DFT results

When an inhibitor layer of butanethiol (bound by BuSH + OH* → C4H9S* + H2O) on GaN(0001), with OH on three in four of the top Ga atoms and H2O on the rest (1.05 nm² cell, 1.0 molecules per nm²) is calculated with r²SCAN+rVV10 (remark: the slab has a lower form; this layer may not form), the mean S-Ga bond length to the surface is 2.28 Å, the mean Bader charge summed over the atoms of a molecule's largest adsorbed fragment is -0.46 e and the dipole moment change per cell with respect to the uninhibited surface (positive end outward = positive) is 0.10 e Å.